Computed values

Formula; Case; Functional; Remark; QCC C_Q for In-115 [MHz]; Asymmetry parameter η of the electric field gradient tensor
amorphous phase of InGaZnO4 (270 K/ps quench); In atom (bonded to 6 O at 2.13 to 2.42 Å), defect-free, melt-quenched sample 4; r2SCAN; "such values missed their lab check, which had only other elements; a learned potential made the glass"; -173; 0.67